RPBE on rescaled r²SCAN geometries run on iridium (Ir) (Fm-3m), (111) cleavage with Sc replacing Ir atoms at the fracture plane, 1 Sc per 4 primitive in-plane unit cells (planar density 3.91 × 10¹⁴ cm⁻²), electrically neutral cell, fracture plane between layers initially 2.22 Å apart (remark: not checked against measurements) finished: change in the rigid work of separation per Sc atom (from the pure crystal's) = 0.07 eV, peak traction (in rigid separation, estimated at r2SCAN's peak opening) = 35.1 GPa, relative change in the peak traction (from the pure crystal's, estimated at r2SCAN's peak opening) = -5.9 %
PBEsol on rescaled r²SCAN geometries run on copper (Cu) (Fm-3m), (100) cleavage with Sc replacing Cu atoms at the fracture plane, 1 Sc per 4 primitive in-plane unit cells (planar density 3.92 × 10¹⁴ cm⁻²), electrically neutral cell, fracture plane between layers initially 1.79 Å apart (remark: not checked against measurements) finished: change in the rigid work of separation per Sc atom (from the pure crystal's) = -0.14 eV, peak traction (in rigid separation, estimated at r2SCAN's peak opening) = 23.1 GPa, relative change in the peak traction (from the pure crystal's, estimated at r2SCAN's peak opening) = -7.5 %